Calculated properties

r²SCAN run on orthorhombic MoWGe2Si2 [Amm2, no. 38], (010)-oriented surface, 4.6 Å film (remark: doubtful) finished: electronic DOS in a window of about ±0.2 eV centered on the Fermi energy = 0.572 states/eV per atom
DFT-LDA run on rhombohedral zinc titanium tin oxide (Zn2TiSnO6) [R3, no. 146] finished: formation energy referenced to the R3c phases of ZnTiO3 and ZnSnO3 = 13.83 meV/atom
r²SCAN+D3(BJ)-ATM run on tetragonal calcium gallium oxide (Ca3Ga2O6) [I4/mmm, no. 139] finished: computed largest eigenvalue gap in the neighborhood of the Fermi level = 2.240 eV, computed energy gap between occupied and unoccupied states = 2.240 eV
HSE run on V-Ru compound VRu3, slab cut parallel to the (111) plane, about 9 Å thick, with Ni for the outermost Ru finished: electronic DOS in a window of about ±0.2 eV centered on the Fermi energy = 0.639 states/eV per atom
HSE run on orthorhombic Nb-Co-Cu compound Nb2Co3Cu [Ama2, no. 40], (010)-oriented surface, 4.1 Å film (remark: doubtful: it includes the strain energy of another functional's geometry) finished: surface energy per unit area = 2.22 J m-2
r²SCAN run on La2ZnVO6 [R-3], neutral La vacancy, 30-atom cell finished: total magnetic moment per cell = 0.000 μB, maximum local spin moment = 0.000 μB
r²SCAN run on cubic barium difluoride, Cs replacing Ba, 1 in 8 finished: substitution energy E_sub = 7.43 eV
optB86b-vdW run on tetragonal Cu-Sn compound CuSn4 [P4/nbm, no. 125] finished: electronic DOS in a window of about ±0.2 eV centered on the Fermi energy = 0.441 states/eV per atom
HSE run on Rh3NiGa2 [P-3m1] finished: computed electronic band gap = 0.00 eV
HSE run on orthorhombic Sc3As2S [Immm, no. 71], (010)-oriented surface, 10.7 Å film (remark: doubtful) finished: electronic DOS in a window of about ±0.2 eV centered on the Fermi energy = 0.210 states/eV per atom
B3LYP run on tetragonal barium strontium lead oxide (BaSr2PbO5) [P-42m, no. 111] (remark: doubtful: it includes the strain energy of another functional's geometry) finished: formation energy referenced to the P-43m phases of Ba3PbO5 and Sr3PbO5 = 6.629 meV/atom
HSE12s run on rhombohedral lanthanum iron silicide (LaFe2Si) [R3m, no. 160], (11-20)-oriented surface, 7.8 Å film (remark: doubtful) finished: electron work function = 3.65 eV